First-principles data

| compound | symmetry | method | result |
|---|---|---|---|
| Li2Sr2ZrS5 | C2/m | DFT (r2SCAN) | hole effective mass along a direction 18° from [101] 0.34 m₀; mh* along [10−1] 1.4 m₀; mh* (∥ b) 3.4 m₀ |
| LaZnAl | No. 74 | DFT (r2SCAN) | La 5d orbital occupancy per atom 2.6; barycentre of the filled part of the La 5d band referenced to the Fermi energy -1.93 eV; La 4f orbital occupancy per atom 0.2; barycentre of the filled part of the La 4f band referenced to the Fermi energy -1.20 eV; Zn 3d orbital occupancy per atom 9.9; barycentre of the filled part of the Zn 3d band referenced to the Fermi energy -7.23 eV |